Computed values

According to Meep, on r²SCAN, Bi1 Ni1 Se1 in P2_13, No. 198 has a contrast of the reticle's dense line/space pattern of 94.4 % and a mask-induced best-focus difference between two pitches of 7.8 nm.

At the Meep, on r²SCAN with the gap of HSE06 level, Cu1 O2 Pd1 in Pmna, No. 53 shows a contrast of the reticle's dense line/space pattern of 99.9 % and a mask-induced best-focus difference between two pitches of 7.3 nm.

At the Meep, on r²SCAN level, Cs1 Hg1 Tl4 in Pmma, No. 51 shows a contrast of the reticle's dense line/space pattern of 95.2 % and a mask-induced best-focus difference between two pitches of 18.9 nm.

At the Meep, on r²SCAN level, TaNb2In in Cmmm shows a contrast of the reticle's dense line/space pattern of 90.9 % and a mask-induced best-focus difference between two pitches of 12.1 nm.